[r2SCAN] InNb6Te3Se5 (P-6): ratio of absorption cross-section to particle volume for a small sphere suspended in water at wavelengths of 400 to 700 nm = 9.5 μm²/μm³, ratio of absorption cross-section to particle volume for a small sphere suspended in water at wavelengths of 700 to 1350 nm = 3.1 μm²/μm³
[r2SCAN] BaAuIn₂Ga intermetallic (I4mm): ratio of absorption cross-section to particle volume for a small sphere suspended in water at wavelengths of 400 to 700 nm = 16 μm²/μm³, ratio of absorption cross-section to particle volume for a small sphere suspended in water at wavelengths of 700 to 1350 nm = 5.8 μm²/μm³
[r2SCAN] LaAl₄ intermetallic (Imma): ratio of absorption cross-section to particle volume for a small sphere suspended in water at wavelengths of 400 to 700 nm = 9.6 μm²/μm³, ratio of absorption cross-section to particle volume for a small sphere suspended in water at wavelengths of 700 to 1350 nm = 3.0 μm²/μm³
[r2SCAN] Y₂AlSn intermetallic (Amm2): ratio of absorption cross-section to particle volume for a small sphere suspended in water at wavelengths of 400 to 700 nm = 15 μm²/μm³, ratio of absorption cross-section to particle volume for a small sphere suspended in water at wavelengths of 700 to 1350 nm = 7.7 μm²/μm³
[r2SCAN] MgNiRuGa (Pmmm): ratio of absorption cross-section to particle volume for a small sphere suspended in water at wavelengths of 400 to 700 nm = 20 μm²/μm³, ratio of absorption cross-section to particle volume for a small sphere suspended in water at wavelengths of 700 to 1350 nm = 6.0 μm²/μm³
[r2SCAN] Ag8As (I4/mmm): ratio of absorption cross-section to particle volume for a small sphere suspended in water at wavelengths of 400 to 700 nm = 22 μm²/μm³, ratio of absorption cross-section to particle volume for a small sphere suspended in water at wavelengths of 700 to 1350 nm = 2.9 μm²/μm³
[r2SCAN] SrTaTeO6 (P-31c): ratio of absorption cross-section to particle volume for a small sphere suspended in water at wavelengths of 400 to 700 nm = 9.4 μm²/μm³, ratio of absorption cross-section to particle volume for a small sphere suspended in water at wavelengths of 700 to 1350 nm = 0.32 μm²/μm³
[r2SCAN] LaAl intermetallic (Cmcm): ratio of absorption cross-section to particle volume for a small sphere suspended in water at wavelengths of 400 to 700 nm = 14 μm²/μm³, ratio of absorption cross-section to particle volume for a small sphere suspended in water at wavelengths of 700 to 1350 nm = 4.0 μm²/μm³
[r2SCAN] Fe2CoAl (Pmmm): ratio of absorption cross-section to particle volume for a small sphere suspended in water at wavelengths of 400 to 700 nm = 16 μm²/μm³, ratio of absorption cross-section to particle volume for a small sphere suspended in water at wavelengths of 700 to 1350 nm = 5.6 μm²/μm³
[r2SCAN] MgTiIrCu intermetallic (F-43m): ratio of absorption cross-section to particle volume for a small sphere suspended in water at wavelengths of 400 to 700 nm = 14 μm²/μm³, ratio of absorption cross-section to particle volume for a small sphere suspended in water at wavelengths of 700 to 1350 nm = 6.3 μm²/μm³
[r2SCAN] V₄Cr₃Fe intermetallic (P4/mmm): ratio of absorption cross-section to particle volume for a small sphere suspended in water at wavelengths of 400 to 700 nm = 7.9 μm²/μm³, ratio of absorption cross-section to particle volume for a small sphere suspended in water at wavelengths of 700 to 1350 nm = 5.0 μm²/μm³
[r2SCAN] Mg₃InGa₂ intermetallic (P4/mmm): ratio of absorption cross-section to particle volume for a small sphere suspended in water at wavelengths of 400 to 700 nm = 8.2 μm²/μm³, ratio of absorption cross-section to particle volume for a small sphere suspended in water at wavelengths of 700 to 1350 nm = 2.2 μm²/μm³
[r2SCAN] V2NiRh (P4/mmm): ratio of absorption cross-section to particle volume for a small sphere suspended in water at wavelengths of 400 to 700 nm = 9.3 μm²/μm³, ratio of absorption cross-section to particle volume for a small sphere suspended in water at wavelengths of 700 to 1350 nm = 3.3 μm²/μm³
[r2SCAN] CaRuAl4Si2 (P4/mmm): ratio of absorption cross-section to particle volume for a small sphere suspended in water at wavelengths of 400 to 700 nm = 12 μm²/μm³, ratio of absorption cross-section to particle volume for a small sphere suspended in water at wavelengths of 700 to 1350 nm = 4.6 μm²/μm³
[r2SCAN] La₂Au₄InSn₃ intermetallic (P-4m2): ratio of absorption cross-section to particle volume for a small sphere suspended in water at wavelengths of 400 to 700 nm = 15 μm²/μm³, ratio of absorption cross-section to particle volume for a small sphere suspended in water at wavelengths of 700 to 1350 nm = 6.3 μm²/μm³
[r2SCAN] ruthenium silver phosphide (RuAgP) (P4/nmm): ratio of absorption cross-section to particle volume for a small sphere suspended in water at wavelengths of 400 to 700 nm = 14 μm²/μm³, ratio of absorption cross-section to particle volume for a small sphere suspended in water at wavelengths of 700 to 1350 nm = 2.8 μm²/μm³